According to r2SCAN+rVV10, zirconium selenide (ZrSe3) (space group P21/m) has a sliding energy barrier of 2.48 meV/Å² and an interlayer slip barrier (harder-to-shear interface if there are two) of 2.48 meV/Å².
At the DFT-r2SCAN level, a (100) slab of lutetium nickel germanide (LuNiGe) (space group Pnma) (non-spin-polarized) shows a specific surface energy of 1.75 J/m².
According to band alignment in G0W0 (on r2SCAN's bands), a (110) slab of mercury beryllium selenide (HgBeSe2) (space group I-42d) has a quasiparticle ionisation energy (IE) from G_0W_0 of 6.63 eV and an electron affinity χ of the lowest-energy surface from G_0W_0 of 4.50 eV.
According to HSE06 (on a learned potential's structures, which DFT didn't relax again where its forces were small, with any size correction from that potential's own relaxations, and in HSE06's lattice), ordered CaHf0.25Ti0.75O3 (space group P21/c) (ion: O, by: vacancy, directions: 3) has a HSE06 hybrid-functional 3D percolation barrier for oxygen vacancy hopping of 0.55 eV.